First-principles data

Crystal, Space group, Case, Functional, Remark, Result
clean monoclinic HfO2(001), -, "ordered monolayer of the phosphonic acid C7H9O3P (R-PO(OH)2 → RPO3H* + H*, R = benzyl, H* on a surface anion), areal density 2.53 nm⁻², 2-molecule supercell", optB88-vdW on rev-vdW-DF2 geometries, "this kind of calculation missed its lab check; such changes were mostly too negative; the surface may rebuild to a lower form; protons moved, so the layer isn't quite the equation's product; includes a rearrangement of the surface", "change in work function on coating (the step in the vacuum level, with no band bending) -1.85 eV"
an O vacancy near the interface of HfO2/SiO2 on Si(110), -, "2.0 Å into the amorphous SiO2 from interface 3, the second interface of SiO2 with HfO2, total charge +1, reaction: H in the O vacancy → the vacancy + H on a nearby anion", r2SCAN + transition-state theory with a kT/h prefactor, one path at one site in one model; not checked against measurements, log10 of the zero-point-corrected forward rate per second (at 125 °C) -21.0; log10 of the zero-point-corrected forward rate per second (at 400 °C) -6.9
m-phase HfO2 (P21/c) containing barium at 6.25% and niobium at 12.5% of all cations, -, "fully relaxed, single Hf26Nb4Ba2O64 SQS", r2SCAN+rVV10, -, effective coordination number of Nb 6.2; mean bond length of Nb 2.029 Å; effective coordination number of Hf 6.6; mean bond length of Hf 2.125 Å; effective coordination number of Ba 6.7; mean bond length of Ba 2.492 Å
the gas-phase dissociative ionization e⁻ + CrO2(OEt)2 → CrO(OEt)2 + O⁺ + 2 e⁻, -, -, PBE0-D3(BJ)//ωB97X-D3(BJ), not checked against measurements; the double hybrid and the other functionals disagree, thermochemical threshold energy at 0 K 18.02 eV
an In vacancy near the interface of Al2O3 on In0.5Ga0.5As(110), -, "2.6 Å into the In0.5Ga0.5As from interface 2, the lower (110) face of In0.5Ga0.5As against Al2O3, at a site bonded to 4 As", HSE06, one site in one model; one charge is only metastable; includes a wider rearrangement of the stack; the defect moves or rebonds away from this site; not converged with the cell's size; a charge may be bound only by the small cell; an unsure charge correction; this method missed its lab check, transition level above valence band of In0.5Ga0.5As (-1/-3) 0.82 eV; transition level below conduction band of In0.5Ga0.5As (-1/-3) -0.30 eV; transition level above valence band of amorphous Al2O3 (-1/-3) 4.12 eV; transition level below conduction band of amorphous Al2O3 (-1/-3) 1.32 eV
the reaction SiH3N(CH3)2* → N(CH3)2* + SiH3* on Si-terminated C54-TiSi2(111) precovered with 3.9 (Cp) per nm², -, 1.82 nm² cell, harmonic transition-state theory on optB88-vdW//rev-vdW-DF2, "the same calculation in rev-vdW-DF2 missed its lab check on clean surfaces' barriers; it may split as it lands; the layer has a lower arrangement that the search missed; the surface itself rearranges; the layer rearranges into a higher form than its reference, and a lower one may exist; getting through the layer probably has a higher barrier; may be too fast, as any rise to the separated fragments isn't counted", log10 of the forward rate constant in s⁻¹ (200 °C) -2.3; log10 of the forward rate constant in s⁻¹ (300 °C) -0.2; log10 of the forward rate constant in s⁻¹ (400 °C) 1.2
θ-aluminium oxide, -, "H_i-N_O associate, charge +1, spin 1/2, on the O site with 3 Al at a mean 1.79 Å, about C1 symmetry, nucleus: O with 3 Al at 1.75 to 1.89 Å, 2.6 Å from the atom with the most spin", HSE06, this charge is never the stable one, net p spin on the atom (in its PAW sphere) 0.046 electrons
(111) face of silicon whose topmost atoms each carry a single chlorine atom, -, "Al atom (in C4H10AlO; bonded to O and C, and to Cl of the surface) of reacted AlMe2(OiPr) (split into C4H10AlClO (with Cl from the slab, with no bond to the surface) and CH3 (on Si)), coverage 0.87 × 10¹⁴ cm⁻²", HSE06 ΔSCF on r2SCAN+rVV10 geometries, "its lab check passed, but had no case like this; its calibration, in a metal, may not carry over; other products may be lower", "core-level Al 2p3/2 binding energy (from the vacuum level of the adsorbate-free surface, calibrated to one measured line) 79.70 eV"
"Rh(CH2CHCH2)(CO) on MnP-type RhSi(011) (axes b < a < c), Si termination, precovered with 15.2 Si per nm²", -, periodic surface cell of 1.58 square nanometres, rev-vdW-DF2, this method missed its lab check on clean surfaces; the clean surface was searched harder than the layer, change in adsorption energy from the clean surface (positive if weaker) 0.31 eV
(01-12) facet of InF3, -, "ligand transfer F* + SiCl4 → Cl* + SiFCl3, which hands Cl to a top In atom (originally bonded to 6 F; already with 1 Cl in place of as many F), in-plane supercell area: 1.17 nm2", transition-state theory on HSE06-D3(BJ)//r2SCAN+rVV10, r2SCAN+rVV10 missed its lab check on barriers; a lower path may exist, "log10 of the rate of crossing the barrier in s⁻¹ (from the gas at 1 Torr, per free site, 150 °C) -2.0; log10 of the rate of crossing the barrier in s⁻¹ (from the gas at 1 Torr, per free site, 250 °C) -1.3; log10 of the rate of crossing the barrier in s⁻¹ (from the gas at 1 Torr, per free site, 350 °C) -0.9; log10 of the rate constant of crossing the barrier in s⁻¹ (from the adsorbed state, 150 °C) 3.8; log10 of the rate constant of crossing the barrier in s⁻¹ (from the adsorbed state, 250 °C) 5.4; log10 of the rate constant of crossing the barrier in s⁻¹ (from the adsorbed state, 350 °C) 6.5"
amorphous InGaZnO4 with 6.9 OH/nm², -, "band of the O-H stretch of weakly hydrogen-bonded OH bonded to Ga (one mode per cell) at the reacting site after the step O-HfCl3* + H2O → O-HfCl2(OH)* + HCl (earlier: HfCl4 binds at O-H and loses Cl as HCl), slab model with a cell area of 1.2 nm²", r2SCAN+rVV10, "one small patch, and a learned potential made the glass; other bonds also changed, which the equation doesn't show; the product may have lower forms", mean length of the stretching bonds 0.968 Å; Cartesian force constant between the bond's two atoms (along the bond) 46.8 eV/Å²; hydrogen-bond length from H to Cl 2.38 Å
(N2)_i in amorphous In–Ga–Zn–O (In:Ga:Zn = 5:1:6), -, averaged over sites neighbouring voids, DD-PBE0 + transition-state theory with r2SCAN prefactors, a learned potential made the glass; not checked against measurements; a lower hop is often missed; one hop doesn't show how mobile it is, "log10 of the lowest-barrier hop's rate per second (charge 0, N2 moves to another place, at 100 °C) -10.5; log10 of the lowest-barrier hop's rate per second (charge 0, N2 moves to another place, at 250 °C) -3.7; log10 of the lowest-barrier hop's rate per second (charge 0, N2 moves to another place, at 400 °C) 0.0"
H_Nb defect 4.6 Å below the Nb(110) surface, -, "H against the vacancy wall, formation of the vacancy counted", RPBE on rescaled rev-vdW-DF2 geometries, the same calculation in rev-vdW-DF2 missed its lab check on pure metals, "substitution energy (H taken from gaseous ½ H2, Nb returned to solid Nb) 2.04 eV"
HfZrO4, Pc, "Ga on Hf's site next to Ti on Hf's site, polar orthorhombic phase, Hf and Zr in alternate (001) planes, charge 0, spin 1/2, about C1 symmetry, nucleus: O with 1 Hf at 2.10 Å, 1 O at 2.17 Å, 1 Ti at 2.17 Å and 1 Zr at 2.22 Å, 2.17 Å from the atom with the most spin", r2SCAN on HSE06 geometries, "a lower, rearranged state exists", quadrupole coupling eQVzz/h of ¹⁷O -6.28 MHz; net spin on the atom (in its Voronoi cell) 0.457 electrons
cubic yttrium(III) oxide, Ia-3, "Si_Y-N_O associate, charge +4, C1 symmetry, local vibrational mode: the highest of 6", RPBE at r2SCAN's lattice, "its lab check passed, but had no case like this", harmonic wavenumber 932 cm-1
N_O point defect close to the interface of amorphous HfO2 on amorphous InGa3Zn2O8, -, "0.1 Å from interface 1 in a-InGa3Zn2O8, coordinated by 2 Hf and 1 In", HSE06, one site in one model; one charge is only metastable; the glass itself may hold the carrier; includes a wider rearrangement of the stack; not converged with the cell's size; this method missed its lab check, transition level above valence band of amorphous InGa3Zn2O8 (+3/+2) 2.92 eV; transition level below conduction band of amorphous InGa3Zn2O8 (+3/+2) -0.06 eV; transition level above valence band of amorphous HfO2 (+3/+2) 2.36 eV; transition level below conduction band of amorphous HfO2 (+3/+2) 3.19 eV; transition level above valence band of amorphous InGa3Zn2O8 (+2/-1) 2.93 eV; transition level below conduction band of amorphous InGa3Zn2O8 (+2/-1) -0.07 eV
reaction MoO2Br2(g) + Si2Cl6(g) → MoO2(SiCl3)Br(g) + SiBrCl3(g), -, -, PW6B95-D3(BJ)//ωB97X-D3(BJ), "not checked against measurements; a species has a lower, rearranged form", reaction enthalpy at 298 K 38.2 kJ/mol
interstitial indium near the interface between amorphous HfO2 and the underlying amorphous In3GaZn2O8, -, "1.0 Å into the amorphous HfO2 from interface 1, bonded to 4 O at charge +3, bonded to 1 In + 3 O at charge +1", HSE06, one site in one model; a metastable level; includes a wider rearrangement of the stack; not converged with the cell's size; this method missed its lab check; includes rebonding, vertical level above valence band of amorphous In3GaZn2O8 (charge +2 to +3) 0.21 eV; relaxation energy after the vertical transition (charge +2 to +3) 1.92 eV; mass-weighted displacement ΔQ between the charge states (+3/+2) 14.3 amu^½ Å
Al(CH3)2Cl* + NiCl2* → Al(CH3)2Cl2* + NiCl* on NiAl(110) (Al/Ni termination), -, -, harmonic transition-state theory on RPBE//rev-vdW-DF2, further bonds break past the saddle, "log10 of the forward rate constant in s⁻¹ (200 °C, per site at unit coverages) 8.3; log10 of the forward rate constant in s⁻¹ (300 °C, per site at unit coverages) 9.0; log10 of the forward rate constant in s⁻¹ (400 °C, per site at unit coverages) 9.5; log10 of the backward rate constant in s⁻¹ (300 °C, per site at unit coverages) 8.8"
gas-phase silylation Ni(Me-amd)2 + Si2H6 → Ni(Me-amd)(SiH3) + SiH3N(C(CH3)(NCH3))(CH3), -, "Me-amd: N,N'-dimethylacetamidinate", r2SCAN-D4//ωB97X-D3(BJ), not checked against measurements; the saddle lies below the separated products; a far lower saddle may exist, "activation enthalpy at 298 K (from separated reactants, triplet path) 33.4 kJ/mol"
GeSe2 glass, -, "one Ne atom, at one cell's bottleneck, in a ring of 10 Ge and 10 Se atoms, centred 2.5 Å from the nearest atom of the undisturbed glass, closest contact Ne to Se 2.78 Å", r2SCAN+rVV10, a learned potential made the glass, length of the hop over the barrier 6.1 Å; largest net move of an atom of the glass in the hop over the barrier 0.0 Å; barrier of that single hop from its shallower side (at coarser settings) 0.31 eV; barrier of that single hop from its deeper side (at coarser settings) 0.32 eV
a-InGaZnO (In:Ga:Zn = 2:1:3), -, "Zn atom (neighbours O at 1.96, 2.04, 2.04 and 2.05 Å; nearest metal In at 3.07 Å; 2.5 Å from the defect) at interstitial H (charge +1; as a hydroxyl; nearest metals Zn at 2.5 Å, Zn at 2.5 Å, Zn at 2.6 Å, In at 2.7 Å and In at 3.2 Å)", r²SCAN, "not checked against measurements; a learned potential made the glass; includes a lasting rearrangement of the glass; without the cell's charged background, about 0.2 eV higher per unit of positive charge; with the core hole its sign may differ", initial-state Zn 1s binding-energy shift (relative to its element's mean in the defect-free film) 0.51 eV; initial-state Zn 1s binding-energy shift (relative to the same atom without the defect) 0.49 eV
a-InGaZnO (In:Ga:Zn = 1:2:1), -, "Zn atom (bonded to 4 O; 3.28 Å from the defect) at an O vacancy (charge +2; the missing O was bonded to 2 In, 1 Ga and 1 Zn; nearest metals Ga at 2.1 Å, In at 2.3 Å, Zn at 2.6 Å, In at 3.1 Å and Zn at 3.3 Å)", r²SCAN, such values missed their lab check; a learned potential made the glass, quadrupole coupling C_Q of ⁶⁷Zn 15.1 MHz; field-gradient asymmetry η 0.76
zinc-blende indium(III) phosphide, -, "Si_In-P_In associate, charge +2, spin 1/2, about Cs symmetry, nucleus: In with 4 P at 2.55 to 2.62 Å, 6.15 Å from the atom with the most spin", r2SCAN on HSE06 geometries, the isotropic part lacks core polarization; in a test radical the isotropic part was over 25% off the all-electron value, isotropic ¹¹⁵In hyperfine coupling a 115 MHz; axial ¹¹⁵In hyperfine coupling b (A∥ = a + 2b) 8.99 MHz